Calculated properties

r2SCAN with a full core hole run on amorphous In2O3, O atom (neighbours In at 2.11 Å (which has 5 O), In at 2.13 Å (6 O), In at 2.16 Å (6 O), In at 2.44 Å (5 O)), defect-free, quenched sample 4, 1 eV broadening, energy scale calibrated to ZnO's measured peak (remark: such values missed their lab check; a learned potential made the glass) finished: O K-edge XANES onset energy at σ = 0.25 Mb = 531.60 eV, O K-edge XAS centroid (528–548 eV) = 538.36 eV, position of the 1st of 2 absorption peaks at the O K edge = 533.4 eV, O K-edge absorption peak energy (2nd of 2 peaks) = 540.2 eV